Calculated properties

## amorphous InGaZnO4 of low density (4.75 g/cm³), In atom (neighbours O at 2.03, 2.04, 2.20 and 2.22 Å; nearest metal In at 3.27 Å; 2.3 Å from the defect) at an O vacancy (charge +2; the missing O was bonded to 3 In; nearest metals In at 2.2 Å, In at 2.3 Å, In at 2.6 Å, Ga at 3.3 Å and Zn at 3.7 Å)
LAK ΔSCF on r2SCAN geometries results
remark: not checked against measurements; a learned potential made the glass; includes a lasting rearrangement of the glass; without the cell's charged background, about 0.2 eV higher per unit of positive charge
XPS chemical shift ΔE_b of the In 3d level relative to its mean in the defect-free film: 1.06 eV